* rhombohedral InGaSeTe (R3m), ultrathin sheet, number of layers: 2: r2SCAN+D3(BJ) (remark: doubtful) electron band mass 0.15 mₑ